Simulation summary

bixbyite In₂O₃, nitrogen-nitrogen pair (NO–NO), charge +1, spin 1/2, about C2 symmetry, nucleus: In with 5 O at 2.17 to 2.20 Å and 1 N at 2.28 Å, 2.28 Å from the atom with the most spin, mean of 2 alike | DD-PBE0 on HSE06 geometries (remark: rough, as it's sensitive to the k-mesh; the isotropic part lacks core polarization) | ¹¹⁵In isotropic hyperfine constant -32.9 MHz | ¹¹⁵In anisotropic HF coupling A_aniso (A∥ = A_iso + 2A_aniso) 4.82 MHz